DFT results

Formula  Case  Method  Remark  Theoretical average energy above EV of the second-lowest majority-spin defect band in the gap [eV]  Theoretical bottom of the second-lowest in-gap impurity band in the majority-spin channel, referenced to the valence band maximum [eV]  Theoretical upper edge of the second-lowest majority-spin in-gap impurity band relative to the VBM [eV]  Occupation of the second-lowest majority-spin in-gap impurity band [%]  Te-projected weight of the second-lowest majority-spin impurity band within the bandgap [%]  Weight of the second-lowest majority-spin in-gap impurity band on the atoms neighboring Te [%]
hexagonal AlN (P63mc) with Te substituting for 6.25% of the N atoms (3.0×10²¹ cm⁻³)  neutral dopants in a periodic supercell, undoped r2SCAN lattice parameters, without SOC  TASK on r²SCAN geometries  not checked against measurements; the structure may be peculiar to so small a cell  0.82  0.14  1.38  100  47  11